Simulation summary

[LDA (CP2K, unrelaxed, minimal basis)] S-decorated Σ11(113) boundary in Mo (interstitial position 1): area-specific resistance = 0.5706 fΩ m²
[LDA (CP2K, on a learned potential's structure)] Σ3 (110) twist boundary in copper with the host atom at the open site removed: area-specific resistance = 0.2454 fΩ m²
[LDA (CP2K, on a learned potential's structure)] Ru (101̄2) grain boundary: area-specific resistance = 0.5426 fΩ m²
[r2SCAN (our DFT code, on a learned potential's structure)] Σ7 twist (0001) grain boundary in Ru with S for its roomy atom and S for its tight atom: area-specific resistance = 0.6693 fΩ m²